DFT results

r²SCAN+rVV10 predicts that an F atom (bonded to Ti; one of 4 alike) of intact adsorbed TiF4 on α-cristobalite SiO2(101) with 2.4 OSiMe3 and 2.4 OH per nm² (coverage 0.61 per nm²) (remark: one of several forms of this termination) has a bond length F-Ti of 1.77 Å and a height above the adsorbate-free surface's top heavy atom of -0.8 Å.